Computed values

* overall reaction WCl<sub>6</sub>(g) + 3 Al(CH<sub>3</sub>)<sub>3</sub>(g) → W(s) + 3 Al(CH<sub>3</sub>)Cl<sub>2</sub>(g) + 3 C<sub>2</sub>H<sub>6</sub>(g): optB88-vdW//rev-vdW-DF2 (remark: this method missed its lab check, putting depositions too far uphill) electronic energy of reaction -6.99 eV, ΔG<sub>rxn</sub> (200 °C, each gas at 1 bar) -7.71 eV, ΔG<sub>rxn</sub> (300 °C, each gas at 1 bar) -7.89 eV, ΔG<sub>rxn</sub> (400 °C, each gas at 1 bar) -8.07 eV
* reaction Cu(P(CH3)3)Cp(g) + 15/2 N2O(g) → Cu(s) + P(CH3)3(g) + 5 CO(g) + 15/2 N2(g) + 5/2 H2O(g): rev-vdW-DF2 (remark: this method missed its lab check, putting depositions too far uphill) electronic energy of reaction -12.86 eV, ΔG<sub>rxn</sub> (200 °C, each gas at 1 bar) -19.09 eV, ΔG<sub>rxn</sub> (300 °C, each gas at 1 bar) -20.25 eV, ΔG<sub>rxn</sub> (400 °C, each gas at 1 bar) -21.41 eV
* reaction Co(tmeda)Cl2(g) + CH3CH(CH3)OH(g) → Co(s) + tmeda(g) + CH3C(CH3)O(g) + 2 HCl(g), tmeda: tetramethylethylenediamine: r2SCAN+rVV10//rev-vdW-DF2 (remark: this method missed its lab check, putting depositions too far uphill) electronic energy of reaction 2.34 eV, ΔG<sub>rxn</sub> (200 °C, each gas at 1 bar) 0.61 eV, ΔG<sub>rxn</sub> (300 °C, each gas at 1 bar) 0.32 eV, ΔG<sub>rxn</sub> (400 °C, each gas at 1 bar) 0.03 eV